Simulation summary

crystal & space group & system & functional & remark & result \\
\hline
Li4AgCuSb2 & R3m & - & SevenNet-l3i5 (machine-learned potential) & - & ΔEf -0.43 eV atom⁻¹ \\
ordered Sn0.5Ge0.5O2 & P2/c & (001) surface, 7.6 Å thick & PBE+D3(BJ) & - & electron affinity χ 6.50 eV \\
cadmium thiochromite & I4_1/amd & Ga dopant on a Cd site (GaCd), 1/4 substitution & PBEsol+U & doubtful: the moment doesn't fit the electron count, so bands are partly filled on this k-mesh & total spin magnetic moment of the cell 24.89 μB; maximum local spin moment 3.311 μB \\
Ga6PNAs3Sb & Cm & - & RPBE & doubtful: it includes the strain energy of another functional's geometry & mixing energy relative to Ga6P2As3Sb and Ga6N2As3Sb in the Cm structure -5.799 meV atom⁻¹ \\
Mo3Cr & Fm-3m & - & GGA-PBE & - & ρ_calc 9.521 g/cm3; mean distance to the closest neighbouring atom 2.680 Å; unit-cell edge length a 6.189 Å; average distance from Cr to its 8 nearest neighbors 2.680 Å; average distance from Mo to its 8 nearest neighbors 2.680 Å \\
Cu2Pt & P2_1/m & (010) surface, 4.0 Å thick & r²SCAN & - & electronic DOS in a window of about ±0.2 eV centered on the Fermi energy 0.647 states/eV per atom \\
PtInAl & F-43m & - & GGA-PBEsol & doubtful & electronic DOS in a window of about ±0.4 eV centered on the Fermi energy 0.426 states/eV per atom \\
Pt & Fm-3m & (110) surface, 15.2 Å film & r2SCAN+rVV10 & - & electronic DOS in a window of about ±0.2 eV centered on the Fermi energy 1.712 states/eV per atom \\